Crystal  System  Functional  Remark  top-contact Schottky barrier for electrons minus that of the stoichiometric contact [eV]
zero-bias MIM junction of FE Hf₀.₅Zr₀.₅O₂(001) (Pca2_1) with W(110) on both sides  8 cation planes thick, ordered alloy, bcc W strained to fit the film, abrupt single-domain model, polarization counted from cubic fluorite, with W in place of all the outermost cations and 1 O added for each outermost cation at its top interface, polarized away from the top interface  RPBE on r2SCAN+rVV10 geometries  not checked against measurements; the film became distorted at an interface  0.83
Mo(110)/wz-Al₀.₆₇Sc₀.₃₃N(0001)/Mo(110) heterostructure under short-circuit conditions  8 cation planes thick, ordered alloy with zigzag chains of the rarer cation, bcc Mo strained to fit the film, single domain, with Mg in place of all the outermost cations at its top interface, polarized toward the top interface  RPBE on r2SCAN+rVV10 geometries  not checked against measurements; an interface reacted  -0.38
TiN/o-Hf₀.₅Zr₀.₅O₂/TiN stack in short circuit ((001)-oriented Pca2_1 film, Ti-terminated (111) electrodes)  8 cation planes thick, ordered alloy, rock-salt TiN strained to fit the film, single domain, polarization counted from cubic fluorite, with Ga in place of all the outermost cations and 1/2 O removed for each outermost cation at its top interface, polarized away from the top interface  LDA on r2SCAN+rVV10 geometries  not checked against measurements; an interface reacted; the film became distorted at an interface; the reference film became distorted at an interface  1.16
zero-bias MIM junction of FE ZrO₂(111) (Pca2_1) with Ru(0001) on both sides  6 cation planes thick, hcp Ru strained to fit the film, abrupt single-domain model, polarization counted from cubic fluorite, with 1/2 N added for each outermost cation at its top interface, polarized away from the top interface  r2SCAN+rVV10  not checked against measurements  0.28
TiN/o-ZrO₂/TiN stack in short circuit ((001)-oriented Pca2_1 film, Ti-terminated (111) electrodes)  8 cation planes thick, rock-salt TiN strained to fit the film, abrupt single-domain model, polarization counted from cubic fluorite, with 1/2 O added for each outermost cation at its top interface, polarized away from the top interface  PBEsol on r2SCAN+rVV10 geometries  not checked against measurements; a band edge is near the Fermi level in r2SCAN+rVV10, so carriers may spill into the film; electrons in the film probably pin an interface's barrier; a band edge is near the Fermi level in r2SCAN+rVV10, so carriers may spill into the film in the reference capacitor; electrons in the film probably pin an interface's barrier in the reference capacitor  -0.22
short-circuited Rh/o-Hf₀.₅Zr₀.₅O₂/Rh heterostructure (polar Pca2_1 phase, all layers (111)-oriented)  6 cation planes thick, ordered alloy, fcc Rh strained to fit the film, abrupt single-domain model, polarization counted from cubic fluorite, with 1/2 O removed and 1/2 N added for each outermost cation at its top interface, polarized away from the top interface  PBEsol on r2SCAN+rVV10 geometries  not checked against measurements  -0.17
short-circuited RuAl(110)/Hf₀.₅Zr₀.₅O₂(001)/RuAl(110) capacitor with a ferroelectric Pca2_1 film  thickness 8 cation planes, ordered alloy, CsCl-structured RuAl at the film's in-plane lattice, abrupt single-domain model, polarization from the cubic fluorite reference, 1/2 N per outermost cation added at the top interface, P pointing down, away from the top interface  LDA on r2SCAN+rVV10 geometries  not checked against measurements  0.13
capacitor at V = 0 (film: wurtzite Al₀.₆₇Sc₀.₃₃N (0001), both electrodes: TiN (111) with Ti termination)  8 cation planes thick, ordered alloy with zigzag chains of the rarer cation, rock-salt TiN strained to fit the film, single domain, with Mg in place of all the outermost cations at its top interface, polarized toward the top interface  RPBE on r2SCAN+rVV10 geometries  not checked against measurements; the electrode is strained by up to 5.6%; an interface reacted  -0.56